Calculations on the gas-phase dissociation IrMeCl → IrMe + Cl with PBE0-D3(BJ)//ωB97X-D3(BJ) (remark: not checked against measurements; a ground state's spin is unsure) yield a bond strength (BDE, 0 K) of 3.41 eV.
Calculations on the gas-phase dissociation AlH(NHMe) → AlH + NHMe with B2GP-PLYP-D3(BJ)//ωB97X-D3(BJ) (remark: not checked against measurements) yield a bond strength (BDE, 0 K) of 2.81 eV.
Calculations on the gas-phase dissociation HfCpBr3 → HfCpBr2 + Br with B2GP-PLYP-D3(BJ)//ωB97X-D3(BJ) (remark: not checked against measurements) yield a bond strength (BDE, 0 K) of 4.47 eV.
Calculations on MoO₂ → MoO + O (gas phase) with r2SCAN-D4//ωB97X-D3(BJ) (remark: not checked against measurements) yield a bond strength (BDE, 0 K) of 6.55 eV.
Calculations on MoO₂Cl₂(AsH₃) → MoOCl₂(AsH₃) + O (gas phase) with PBE0-D3(BJ)//ωB97X-D3(BJ) (remark: not checked against measurements; a ground state's spin is unsure) yield a bond strength (BDE, 0 K) of 5.43 eV.
Calculations on the gas-phase dissociation ZnPh2 → ZnPh + Ph with r2SCAN-D4//ωB97X-D3(BJ) (remark: not checked against measurements) yield a bond strength (BDE, 0 K) of 3.30 eV.
Calculations on GeH₃(NiPr₂) → GeH₂(NiPr₂) + H (gas phase) with PBE0-D3(BJ)//ωB97X-D3(BJ) (remark: not checked against measurements) yield a bond strength (BDE, 0 K) of 3.17 eV.
With ωB97M-V//ωB97X-D3(BJ), we obtain for the gas-phase dissociation SiH(NEt2) → SiH + NEt2 (remark: not checked against measurements) a bond strength (BDE, 0 K) of 4.05 eV.
Calculations on the gas-phase dissociation HfI(NMe2)2 → HfI(NMe2) + NMe2 with PBE0-D3(BJ)//ωB97X-D3(BJ) (remark: not checked against measurements) yield a bond strength (BDE, 0 K) of 3.98 eV.
Calculations on RhCl₄ → RhCl₃ + Cl (gas phase) with r2SCAN-D4//ωB97X-D3(BJ) (remark: not checked against measurements; a ground state's spin is unsure) yield a bond strength (BDE, 0 K) of 2.39 eV.
With ωB97M-V//ωB97X-D3(BJ), we obtain for HfF₂Cl₂ → HfF₂Cl + Cl (gas phase) (remark: not checked against measurements) a bond strength (BDE, 0 K) of 5.29 eV.
Calculations on the gas-phase dissociation Ga(SMe)3 → Ga(SMe)2 + SMe with B2GP-PLYP-D3(BJ)//ωB97X-D3(BJ) (remark: not checked against measurements) yield a bond strength (BDE, 0 K) of 3.35 eV.
With CCSD(T)//ωB97X-D3(BJ), we obtain for the gas-phase dissociation InCl(NMe2) → InCl + NMe2 (remark: not checked against measurements) a bond strength (BDE, 0 K) of 0.49 eV.
With CCSD(T)//ωB97X-D3(BJ), we obtain for the gas-phase dissociation SbH2(OMe) → SbH2 + OCH3 (remark: not checked against measurements) a bond strength (BDE, 0 K) of 2.79 eV.
Calculations on IrOF₂ → IrOF + F (gas phase) with B2GP-PLYP-D3(BJ)//ωB97X-D3(BJ) (remark: not checked against measurements) yield a bond strength (BDE, 0 K) of 3.08 eV.
With ωB97M-V//ωB97X-D3(BJ), we obtain for the gas-phase dissociation Co(tBu-dad) → Co + tBu-dad (tBu-dad: 1,4-di-tert-butyl-1,4-diazabutadiene) (remark: not checked against measurements; a ground state's spin is unsure) a bond strength (BDE, 0 K) of 2.10 eV.
Calculations on the gas-phase dissociation WOCl3 → WOCl2 + Cl with r2SCAN-D4//ωB97X-D3(BJ) (remark: not checked against measurements; a ground state's spin is unsure) yield a bond strength (BDE, 0 K) of 3.92 eV.
With CCSD(T)//ωB97X-D3(BJ), we obtain for FCO → CF + O (gas phase) (remark: not checked against measurements) a bond strength (BDE, 0 K) of 6.80 eV.
With CCSD(T)//ωB97X-D3(BJ), we obtain for the gas-phase dissociation AsH(NH2) → AsH + NH2 (remark: not checked against measurements) a bond strength (BDE, 0 K) of 2.68 eV.
Calculations on the unimolecular gas-phase decomposition of TaO(OH)₂ to TaO(OH) + OH with PBE0-D3(BJ)//ωB97X-D3(BJ) (remark: not checked against measurements) yield a bond strength (BDE, 0 K) of 5.49 eV.
Calculations on PbH₄ → PbH₃ + H (gas phase) with ωB97M-V//ωB97X-D3(BJ) (remark: not checked against measurements) yield a bond strength (BDE, 0 K) of 2.86 eV.
With r2SCAN-D4//ωB97X-D3(BJ), we obtain for the unimolecular gas-phase decomposition of SnCl(NH₂) to SnCl + NH₂ (remark: not checked against measurements) a bond strength (BDE, 0 K) of 3.15 eV.
Calculations on IrF₂Cl₂ → IrF₂Cl + Cl (gas phase) with CCSD(T)//ωB97X-D3(BJ) (remark: not checked against measurements) yield a bond strength (BDE, 0 K) of 2.46 eV.
Calculations on the gas-phase dissociation GaH3(thf) → GaH3 + THF (thf: tetrahydrofuran) with r2SCAN-D4//ωB97X-D3(BJ) (remark: not checked against measurements) yield a bond strength (BDE, 0 K) of 0.75 eV.
Calculations on the gas-phase dissociation GaMe3(OH2) → GaMe3 + H2O with PBE0-D3(BJ)//ωB97X-D3(BJ) (remark: not checked against measurements) yield a bond strength (BDE, 0 K) of 0.36 eV.
With B2GP-PLYP-D3(BJ)//ωB97X-D3(BJ), we obtain for the gas-phase dissociation Ta(NtBu) → Ta + NtBu (remark: not checked against measurements; an atom's spin-orbit lowering may be too small) a bond strength (BDE, 0 K) of 6.04 eV.
Calculations on the gas-phase dissociation Ti(SiH3)Cl3 → Ti(SiH3)Cl2 + Cl with CCSD(T)//ωB97X-D3(BJ) (remark: not checked against measurements; some of this molecule's thresholds have a large triples correction) yield a bond strength (BDE, 0 K) of 4.44 eV.
Calculations on the dissociation of gaseous Ga(OAc) into Ga and OAc with B2GP-PLYP-D3(BJ)//ωB97X-D3(BJ) (remark: not checked against measurements) yield a bond strength (BDE, 0 K) of 4.72 eV.
With ωB97M-V//ωB97X-D3(BJ), we obtain for the gas-phase dissociation InMe2(CF3) → InMe(CF3) + CH3 (remark: not checked against measurements) a bond strength (BDE, 0 K) of 2.75 eV.
With PBE0-D3(BJ)//ωB97X-D3(BJ), we obtain for SiF(OSiH₃) → Si(OSiH₃) + F (gas phase) (remark: not checked against measurements) a bond strength (BDE, 0 K) of 6.33 eV.
Calculations on HfCl₃(NH₃) → HfCl₂(NH₃) + Cl (gas phase) with ωB97M-V//ωB97X-D3(BJ) (remark: not checked against measurements; spin-contaminated) yield a bond strength (BDE, 0 K) of 5.31 eV.
With B2GP-PLYP-D3(BJ)//ωB97X-D3(BJ), we obtain for the gas-phase dissociation MoPhF5 → MoF5 + Ph (remark: not checked against measurements) a bond strength (BDE, 0 K) of 1.65 eV.